crystal, space group, method, formation energy [eV atom⁻¹]
Tl3AsSe3, Cm, r2SCAN+rVV10, -0.11
orthorhombic Sc₂Se₃, "Fddd, No. 70", r2SCAN+rVV10, -1.98
rhombohedral CdAlSbTe, "R3m, No. 160", r2SCAN, -0.40
cubic BaPtSi, "P2₁3, No. 198", r2SCAN, -1.08
tetragonal Hf₄GaGe, "I422, No. 97", r2SCAN, -0.61
α-TiCr₂, -, r2SCAN, 0.08
Cd3PI3, Cmc21, r2SCAN, -0.54
tetragonal Ag₂HgGeSe₄, "I4̄, No. 82", r2SCAN, -0.26